DFT results

We ran r²SCAN+rVV10 on ZrO2 (polar orthorhombic Pca2₁) doped with Al on 6.25% of the cation sublattice and charge-balanced by vacancies on 1.56% of O sites ((111) film at +2% biaxial strain, one quasi-random Zr30Al2O63 cell, lowest unconstrained path found for polarization reversal in 32 formula units) (remark: the polar phase is strongly distorted) and found that its transition-state cell volume normalised by the number of cation sites is 34.10 Å^3 and its calculated energy gap (at the transition state) is 3.9 eV. When Al on a Ni site at the Σ5 (310)[001] symmetric tilt grain boundary of CaF2-type NiSi2 (one solute atom per 0.92 nm²) is calculated with PBEsol (remark: not checked against measurements; the fracture surfaces are metastable; the cut leaves faces that lie above the crystal's plain ones), the free-surface minus interface segregation energy per solute atom (Rice-Wang, negative = embrittling), with the most stable site on either fracture surface is -1.03 eV. We ran rev-vdW-DF2//r²SCAN+rVV10 on the reaction SiMe3(NMe2) → SiMe3* + NMe2* (with further changes of bonds; SiMe3(NMe2) = (dimethylamino)trimethylsilane) on m-HfO2(-111) with surface hydroxyls present as bridging OH (2.3 nm⁻²) and terminal OH (2.3 nm⁻²) (1.31 nm² cell) (remark: r2SCAN+rVV10 missed its lab check on barriers; a lower path may exist) and found that its E_a from the adsorbed state is 1.20 eV and its transition-state energy relative to the separated reactants is 0.22 eV. When brookite TiO2 with 2 B for Ti and 1 O vacancy in 16 formula units (lowest arrangement found, stress-free) is calculated with PBEsol (remark: the same calculation in r2SCAN+rVV10 missed its lab check; these methods wrongly put other TiO2 phases below rutile; the brookite cell's phonons weren't tested), the total-energy difference (this phase minus rutile) is -21.3 meV per formula unit. We ran ωB97M-V//ωB97X-D3(BJ) on the gas-phase dissociation Ga(O2CH)3⁺ (rearranged) → Ga(O2CH)2⁺ + O2CH (remark: not checked against measurements) and found that its dissociation energy at 0 K is 1.46 eV. When an N dangling bond (backed by two Si) near the interface of nitrided SiO2 on Si0.75Ge0.25(110) strained to Si (0.3 Å into the amorphous SiO2 from interface 2, total charge +1, reaction: N-H + H in a bond of the channel → bare N + H2) is calculated with r²SCAN + harmonic transition-state theory (remark: one path at one site in one model; a route with other bond changes is lower; only H's modes are counted; no tunnelling; not checked against measurements), the KIE (k_H/k_D) of the forward reaction at 125 °C is 3.3, the KIE (k_H/k_D) of the forward reaction at 400 °C is 2.3, the reverse H/D kinetic isotope effect at 125 °C is 1.9 and the reverse H/D kinetic isotope effect at 400 °C is 2.0. When the reaction [Cu(H2O)4]⁺ + C2H2N3⁻ ⇌ [Cu(C2H3N3)(OH)] + 3 H2O in aqueous solution (ligand, in any protonation state: 1,2,4-triazole) is calculated with ωB97M-V/SMD//B3LYP-D4 with no outer waters (remark: this method missed its lab check; the method's mean absolute error on like measurements is 8.1 log units), the binding constant expressed as log10 K at 25 °C is 12.5 and the standard Gibbs free energy of reaction at 25 °C is -71.5 kJ mol⁻¹. We ran HSE06 (relaxed in HSE06) on amorphous indium zinc oxide (In:Zn = 1:2 in atomic ratio) with interstitial hydrogen (156-atom sample no. 1) (remark: a learned potential made the glass; the activation energy is too high, to judge by measurements) and found that its effective long-range hopping barrier with the deepest site as energy zero, charge +1 is 1.23 eV. When the aqueous reaction H2O2 + Zn(OH)(OIn(OH)2(H2O))(H2O)2 → Zn(OH)(OOH)(H2O)2 + In(OH)3(H2O) (undissociated molecules at 1 mol/L in pure water, no explicit solvent) is calculated with ωB97M-V/SMD//B3LYP-D4 (remark: checked against only a few measurements), the Δ_rG(25 °C) is 61.5 kJ mol⁻¹ and the electronic energy difference ΔE_el (products minus reactants) is 84.8 kJ mol⁻¹. When the surface reaction H2_ads + Cl_ads → HCl_ads + H_ads on W(110) is calculated with rev-vdW-DF2 (remark: not checked against measurements), the ΔE of reaction with adsorbates at infinite separation is 1.35 eV. When a H–vacancy defect pair (H_{i}–V_{Zn}) in InGaZnO4 (indium gallium zinc oxide) [P2/m] (with its cations ordered, net spin 1 μB at charge +2 and 0 μB at charge +1) is calculated with r²SCAN (remark: one charge would lose its carrier to a band; this method missed its lab check), the trap level E_t − E_v (+2/+1) is -0.26 eV and the trap depth E_c − E_t (+2/+1) is 2.05 eV. When H2 dissociation (H2* → 2 H*) on Mo(110) with 2.9 preadsorbed (CH3)3CN per nm² (1.75 nm² cell) is calculated with r²SCAN+rVV10//rev-vdW-DF2 (remark: the same calculation in rev-vdW-DF2 missed its lab check on clean surfaces' barriers; an adsorbed state may be short-lived; it may split as it lands), the transition-state energy relative to the adsorbed reactant is 0.05 eV. When an O atom (bonded to 1 In, 2 Ga and 1 Zn; 2.05 Å from the defect) at interstitial H (charge -1; as a hydroxyl; nearest metals Ga at 2.4 Å, Zn at 2.6 Å, Ga at 2.6 Å, Ga at 2.6 Å and In at 2.9 Å) in amorphous phase of In-Ga-Zn-O with 2:1:1 cation stoichiometry is calculated with r²SCAN (remark: not checked against measurements; a learned potential made the glass; the structure isn't a minimum in HSE06; metals trap two of the electrons, and in HSE06 such forms are almost never as stable as charge +1; includes a lasting rearrangement of the glass; without the cell's charged background, about 0.2 eV higher per unit of positive charge; with the core hole its sign may differ), the initial-state O 1s core-level binding energy shift relative to the O average in the defect-free film is 0.58 eV and the O 1s BE shift (initial state only, same atom, defective minus pristine) is 0.07 eV. We ran LDA on Zr-substituted anatase TiO2 (1 Zr on Ti sites per 8 formula units) ((001) film at -2% biaxial strain, space group P2, the ideal anatase cell's axes a ≤ b) (remark: not checked against measurements; its symmetry isn't settled) and found that its lattice constant a is 3.693 angstrom, its lattice constant b is 3.693 angstrom, its cell length c is 9.941 angstrom, its unit-cell volume per formula unit (V/Z) is 33.89 Å^3 and its max. cell-angle deviation from 90° is 0.7 degrees. When a single Al_ad on TiN(111) + 1 ML O (adlayer at the next N lattice positions) is calculated with transition-state theory on RPBE with r²SCAN+rVV10's prefactor (remark: the same calculation in r2SCAN+rVV10 missed its lab check on barriers; an idealized termination), the surface-diffusion hop rate per path, lowest-barrier direction, 25 °C is 3.5e+06 s⁻¹, the surface-diffusion hop rate per path, lowest-barrier direction, 100 °C is 8.1e+07 s⁻¹, the surface-diffusion hop rate per path, lowest-barrier direction, 250 °C is 2.9e+09 s⁻¹ and the surface-diffusion hop rate per path, lowest-barrier direction, 400 °C is 2.2e+10 s⁻¹. When a Ga atom (neighbours O at 1.82, 1.86, 1.92, 1.99 and 2.21 Å; nearest metal Ga at 3.09 Å; 4.5 Å from the defect) at an O vacancy (charge +1; the missing O was bonded to 3 Ga; nearest metals Ga at 1.8 Å, Ga at 1.8 Å, Ga at 2.8 Å, Ga at 3.1 Å and Ga at 3.6 Å) in amorphous Ga2O3 is calculated with HSE06 on r²SCAN geometries (remark: a learned potential made the glass; this form is never the stable one in HSE06), the site-projected s spin magnetisation (PAW sphere) is 0.004 electrons, the p spin population ρ_p inside the atom's PAW sphere is 0.003 electrons and the l = 2 spin population in the atom's PAW augmentation sphere is 0.001 electrons. We ran LDA on wz-AlN with a cation-site Y concentration of 8.33% (stress-free, one quasi-random Al44Y4N48 cell, single domain) (remark: the same calculation in r2SCAN+rVV10 missed its lab check) and found that its piezo coefficient d33 is 8.7 pm/V, its piezo coefficient d31 is -3.6 pm/V, its piezo coefficient d15 is -3.7 pm/V and its film piezoelectric modulus d33,f under substrate clamping, along c is 5.94 pm/V. We ran rev-vdW-DF2 on subsurface C_i in Ir(111) (1.7 C atoms/nm², most stable site up to 2.15 Å deep) and found that its maximum host-atom displacement is 0.24 angstrom and its energy penalty for host lattice deformation is 1.01 eV. When the gas-phase dissociative ionization e⁻ + MePO3H2 → PO(OH)2 + CH3⁺ + 2 e⁻ (parent molecule: methylphosphonic acid) is calculated with CCSD(T)//ωB97X-D3(BJ) (remark: not checked against measurements), the reaction threshold energy from thermochemistry at 0 K is 13.79 eV. We ran LDA on vacancy-compensated Gd-doped ZrO2 (monoclinic, P21/c) with 6.25% Gd on cation sites and 1.56% vacancies on O sites (clamped to the polar phase's (001) plane at -2% biaxial strain, in its own lowest orientation, one quasi-random Zr30Gd2O63 cell) (remark: not checked against measurements) and found that its pseudocubic lattice parameter, shortest axis is 4.942 angstrom, its b_pc (a_pc ≤ b_pc ≤ c_pc) is 5.111 angstrom and its largest of the three pseudocubic cell lengths is 5.369 angstrom. We ran HSE06 on As on Si's site next to F on O's site in alpha-quartz SiO2 [P3221] (charge +1, spin 1/2, about C1 symmetry, nucleus: O with 1 Si at 1.66 Å and 1 As at 1.69 Å, 1.69 Å from the atom with the most spin) (remark: this charge is never the stable one) and found that its a_iso(¹⁷O) is -45.4 MHz, its A_dip(¹⁷O) (A∥ = A_iso + 2A_dip) is -26.1 MHz, its electric quadrupole interaction constant eQV_zz/h of O-17 is -8.23 MHz, its asymmetry parameter of the electric-field-gradient (EFG) tensor is 0.28, its spin density integrated over the atom's Voronoi cell is 0.138 electrons and its l = 0 projected spin population in the atom's PAW sphere is 0.006 electrons. We ran HSE06-D3(BJ)//r²SCAN+rVV10 on the reaction N-H* + Ru(PhEt)(Et-chd) → N-Ru(Et-chd)(PhEt·H)* (Ru(PhEt)(Et-chd) = (1-ethyl-1,4-cyclohexadiene)(ethylbenzene)ruthenium) at a full inhibitor layer of acetylacetone (enol) (bound by Hacac + NH2* → C5H7O2* + NH3; 3.4 per nm²) on amorphous Si3N4 with surface densities of 4.3 NH2 and 4.3 NH per nm² (1.16 nm² cell) (remark: not checked against measurements; from a constrained structure, not a true saddle; its edge-sharing tetrahedra may be unusually reactive; one patch of a glass that a learned potential made; the slab has a lower form) and found that its transition-state energy relative to the separated reactants is 7.75 eV and its transition-state destabilization by the inhibitor (positive if raised), inhibited minus uninhibited surface at their respective best sites is 6.77 eV. We ran HSE06 ΔSCF on r²SCAN+rVV10 geometries on a surface Al atom (bonded to 3 O, and to O of the adsorbate; 0.2 Å below the adsorbate-free surface's top heavy atom) beside adsorbed atomic O on bare amorphous Al2O3 (coverage 0.90 per nm²) (remark: one small patch, and a learned potential made the glass) and found that its binding energy offset of the aluminum 2p3/2 photoemission peak from the substrate's own peak is -0.10 eV. We ran ωB97M-V/C-PCM//B3LYP-D4 on H3O⁺-assisted hydrolysis of the Nb–N bond of NbO(OH)2-NHNbO(OH)2 (a model cluster for the oxidized niobium nitride surface) in water (3 further explicit waters, etchant at 1 mol/L, hydrolysis) (remark: this method missed its lab check; includes the metal's uptake of water; the metal may hold too few waters; forms with a further bridge, which can be much lower, were left out) and found that its Gibbs free energy of association of the separated reactants into the reactant complex at 25 °C is -74.0 kJ mol⁻¹ and its G(product complex) − G(separated reactants) at 25 °C is -75.0 kJ mol⁻¹.